{"formula": "rhombohedral Ni2CuAl5", "sg": "R3m, no. 160", "xc": "MACE-MPA-0 (machine-learned potential)", "volume [Å³/atom]": 14.0}
{"formula": "L12 TaIr3 (311)", "sg": "Pm-3m, no. 221", "case": "film 4.7 angstroms in thickness", "xc": "LDA", "remark": "doubtful: it includes the strain energy of another functional's geometry", "surface energy [J/m2]": 4.03}
{"formula": "tetragonal TaPt6Al", "sg": "P4/mmm, no. 123", "case": "silicon dopant on an aluminum site, substituted fraction x = 1/4", "xc": "r2SCAN", "density of states within about 0.4 eV of the Fermi level [states/eV per atom]": 0.327}
{"formula": "orthorhombic LiVF4", "sg": "Cmmm, no. 65", "xc": "WC", "net moment [μB/atom]": 0.33}
{"formula": "HgZn4S2Te3", "sg": "R3m", "case": "(11-20) surface, 6.2 Å film", "xc": "LDA", "calculated band gap [eV]": 1.76}
{"formula": "tetragonal Hf4ZrC4", "sg": "I4/m, no. 87", "case": "silicon dopant on a carbon site, substituted fraction x = 1/16", "xc": "HSE06", "density of states within about 0.4 eV of the Fermi level [states/eV per atom]": 0.228}
{"formula": "Mn4GaAl5", "sg": "C2/m", "case": "(100) surface, 11.8 Å film", "xc": "r2SCAN", "density of states within about 0.2 eV of the Fermi level [states/eV per atom]": 0.522, "spin polarisation near the Fermi level [%]": -30.17, "largest spin moment on one atom [μB]": 4.058}
{"formula": "monoclinic AuAsTe (001)", "sg": "C2/m, no. 12", "case": "film 19.7 angstroms in thickness", "xc": "HSE12", "calculated band gap [eV]": 0.00}
{"formula": "D022 niobium trialuminide", "sg": "I4/mmm, no. 139", "xc": "r2SCAN", "lattice constant a [Å]": 3.831, "lattice constant c [Å]": 8.568, "experiment": "a = 3.841, c = 8.641 Å"}
{"formula": "GdCu2In", "case": "(110) slab, thickness of about 9 Å, with substitution of the outermost Gd by Hf", "xc": "HSE06", "net moment [μB/atom]": 0.92}
{"formula": "Ca4AuAg2In", "sg": "R-3m", "case": "Ga substituting for Au, 1 in 4", "xc": "mTASK", "density of states within about 0.4 eV of the Fermi level [states/eV per atom]": 0.439}
{"formula": "NpS2", "sg": "P4/nmm", "case": "As substituting for S (8-fold site), 1 in 16", "xc": "LDA", "density of states within about 0.4 eV of the Fermi level [states/eV per atom]": 1.933, "spin polarisation near the Fermi level [%]": 89.35, "net spin moment of the cell [μB]": 28.7, "largest spin moment on one atom [μB]": 3.267}
{"formula": "monoclinic CoVO4", "sg": "C2/m, no. 12", "xc": "PET-OMat-S (machine-learned potential)", "shear modulus (Hill average) [GPa]": 77.13, "Young's modulus (Hill average) [GPa]": 198.9, "Poisson's ratio (Hill average)": 0.290, "longitudinal speed of sound in a polycrystal [km/s]": 7.718, "transverse speed of sound in a polycrystal [km/s]": 4.199, "elastic Debye temperature [K]": 627.0}
{"formula": "tetragonal Rb2NbBr4I2", "sg": "I4/mmm, no. 139", "case": "neutral vacant rubidium site, supercell size: 36 atoms, reference: pure elements", "xc": "PET-OMat-S (machine-learned potential)", "defect formation energy [eV]": 2.71}
{"formula": "trigonal Fe2Co2PtNi (10-10)", "sg": "P-3m1, no. 164", "case": "film 7.0 angstroms in thickness", "xc": "HSEsol", "remark": "doubtful: the cells may differ in a second way, such as a distortion that only some of them made, so their differences needn't come from the stated change", "density of states within about 0.2 eV of the Fermi level [states/eV per atom]": 0.395, "spin polarisation near the Fermi level [%]": -30.62, "largest spin moment on one atom [μB]": 3.393}
{"formula": "tetragonal SrIr2Si2", "sg": "P4/nmm, no. 129", "xc": "r2SCAN", "energy of formation [eV/atom]": -0.88}
{"formula": "trigonal Ga6Al2Se5S3", "sg": "P3m1, no. 156", "case": "phosphorus dopant on a sulfur site (site 2 of 3), substituted fraction x = 1/9", "xc": "r2SCAN+D3(BJ)", "lattice constant a [Å]": 3.696, "lattice constant c [Å]": 31.65, "mean distance from the doped site to its 3 nearest neighbours [Å]": 2.336, "change in volume per atom [%]": -0.145}
{"formula": "trigonal Hf2NiCu3Al2", "sg": "P3m1, no. 156", "case": "tungsten dopant on a hafnium site (14-fold site), substituted fraction x = 1/8", "xc": "r2SCAN", "substitution energy [eV]": 2.34}
{"formula": "tetragonal Ba2LaCo2TaO8", "sg": "P4/mmm, no. 123", "case": "neutral vacant oxygen site (next to 1 Ta), 28-atom simulation cell", "xc": "r2SCAN", "remark": "doubtful: the run may have ended in a false, metastable or unconverged electronic or spin state", "density of states within about 0.4 eV of the Fermi level [states/eV per atom]": 0.264, "spin polarisation near the Fermi level [%]": -60.98, "net spin moment of the cell [μB]": 9.076, "largest spin moment on one atom [μB]": 2.323}
{"formula": "orthorhombic InAl3PSb3", "sg": "Pmm2, no. 25", "case": "neutral vacant antimony site (site 2 of 3), supercell size: 32 atoms, reference: pure elements", "xc": "PET-OMat-S+D3(BJ) (machine-learned potential)", "remark": "doubtful: the cell, or its vacuum, may be too small for this result", "defect formation energy [eV]": 1.99}
{"formula": "monoclinic TaNbCr3Ni", "sg": "P2/m, no. 10", "xc": "r2SCAN", "remark": "doubtful: the cells may be in different spin or electronic states, so their differences needn't come from the stated change", "volume [Å³/atom]": 13.4}
{"formula": "trigonal GaB3N3P (11-20)", "sg": "P3m1, no. 156", "case": "film 4.3 angstroms in thickness", "xc": "r2SCAN", "electron affinity [eV]": 4.43}
{"formula": "MnCu3Al6", "sg": "P3m1", "xc": "MACE-MPA-0 (machine-learned potential)", "energy of formation [eV/atom]": -0.19}
{"formula": "triclinic Ga2AlPSb2", "sg": "P1, no. 1", "case": "neutral aluminum-on-gallium antisite defect (site 2 of 4), supercell size: 36 atoms, reference: pure elements", "xc": "vdW-DF-cx", "remark": "doubtful: it includes the strain energy of another functional's geometry", "defect formation energy [eV]": -0.25}